Calculated properties

| crystal | space group | functional | computed bandgap [eV] |
|---|---|---|---|
| Mg3PdAg2 | P-3m1 | r²SCAN | 0.0 |
| PuPdP | P63/mmc | HSE | 0.0 |
| C14H10F2N2O2 | P21/c | HSE | 3.8 |
| CoPt2Cu | Pmmm | HSE | 0.0 |